HSE run on Mg4HgS5 (space group Cmc21) finished: calculated band gap = 3.3 eV
DD-RSH-CAM with spin-orbit coupling run on Hf2(CN2)N2 (space group P-3m1, trigonal) finished: calculated band gap = 4.0 eV
TASK run on Na2SrO2 (space group P-3m1) finished: calculated band gap = 5.2 eV
r2SCAN+D4 run on ZnN2H4Te (space group P2_1, monoclinic) finished: calculated band gap = 2.8 eV